{"formula": "monoclinic PbMn2Br6", "sg": "C2/m, no. 12", "xc": "r2SCAN+rVV10", "remark": "doubtful: it includes the strain energy of another functional's geometry", "E_form [eV atom⁻¹]": -1.35}
{"formula": "tetragonal Ba5Sr4", "sg": "I4/mmm, no. 139", "xc": "r2SCAN+SOC", "remark": "doubtful: it includes the strain energy of another functional's geometry", "E_form [eV atom⁻¹]": 0.01}
{"formula": "tetragonal CaTaNbRu3", "sg": "I4/mmm, no. 139", "xc": "LDA", "remark": "doubtful: it includes the strain energy of another functional's geometry", "E_form [eV atom⁻¹]": -0.19}
{"formula": "monoclinic TiGa2F8", "sg": "C2/m, no. 12", "xc": "HSE06", "E_form [eV atom⁻¹]": -2.93}
{"formula": "tetragonal Mo8CP3", "sg": "P422, no. 89", "xc": "HSE06", "E_form [eV atom⁻¹]": -0.15}
{"formula": "orthorhombic ordered W0.5Mo0.5Ge0.5Si1.5", "sg": "Cmcm, no. 63", "xc": "GAM", "remark": "doubtful: it includes the strain energy of another functional's geometry", "E_form [eV atom⁻¹]": -0.82}
{"formula": "trigonal RbAu3Se2", "sg": "P-3m1, no. 164", "xc": "AM05", "E_form [eV atom⁻¹]": -0.40}
{"formula": "ZrSn3Se8", "sg": "P2/m", "xc": "rVV10", "E_form [eV atom⁻¹]": -0.53}
{"formula": "orthorhombic BaZn2O3", "sg": "Immm, no. 71", "xc": "HSE06", "E_form [eV atom⁻¹]": -1.88}
{"formula": "monoclinic Mg2Zn3CdSe4Te2", "sg": "Cm, no. 8", "xc": "LDA", "E_form [eV atom⁻¹]": -0.67}
{"formula": "orthorhombic CoPd3Zr2Si4", "sg": "C222, no. 21", "xc": "r2SCAN", "E_form [eV atom⁻¹]": -0.79}
{"formula": "tetragonal Hf2TaGe2", "sg": "P4/mbm, no. 127", "xc": "r2SCAN", "E_form [eV atom⁻¹]": -0.71}
{"formula": "tetragonal Ag2AuNTe4", "sg": "P-421m, no. 113", "xc": "PBEsol", "E_form [eV atom⁻¹]": 0.35}
{"formula": "Sc3In3TiSe8", "sg": "R-3m", "xc": "r2SCAN", "E_form [eV atom⁻¹]": -1.35}
{"formula": "monoclinic Na3BiO4", "sg": "P2/c, no. 13", "xc": "SevenNet-0 (machine-learned potential)", "E_form [eV atom⁻¹]": -1.41, "experiment": "formation enthalpy = -288 kcal/mol (298 K)"}
{"formula": "monoclinic ScAlTaNbO8", "sg": "Cm, no. 8", "xc": "SevenNet-l3i5+D3(BJ) (machine-learned potential)", "E_form [eV atom⁻¹]": -2.96}
{"formula": "rhombohedral platinum diselenide", "sg": "R-3m, no. 166", "case": "ultrathin sheet, 1L nanosheet", "xc": "r2SCAN", "remark": "doubtful: it includes the strain energy of another functional's geometry", "E_form [eV atom⁻¹]": -0.44}
{"formula": "Nb4InTe4Se4", "sg": "F-43m", "xc": "PET-MAD-S 1.6 (machine-learned potential)", "E_form [eV atom⁻¹]": -0.77}
{"formula": "triclinic K2H2SSe", "sg": "P-1, no. 2", "xc": "PBEsol", "E_form [eV atom⁻¹]": -0.74}
{"formula": "monoclinic PdNb2S6", "sg": "C2/m, no. 12", "xc": "r2SCAN", "remark": "doubtful: it includes the strain energy of another functional's geometry", "E_form [eV atom⁻¹]": -0.98}
{"formula": "trigonal Ti3VAl2N2", "sg": "P3m1, no. 156", "xc": "r2SCAN", "E_form [eV atom⁻¹]": -1.19}
{"formula": "RbMoTeO6", "sg": "P312", "xc": "PBEsol", "E_form [eV atom⁻¹]": -1.67}
{"formula": "monoclinic Mg2Hg2PbGe3As8", "sg": "C2, no. 5", "xc": "PET-OMat-S (machine-learned potential)", "E_form [eV atom⁻¹]": -0.07}
{"formula": "tetragonal AgHg2GaSe4", "sg": "I-42m, no. 121", "xc": "r2SCAN", "E_form [eV atom⁻¹]": -0.39}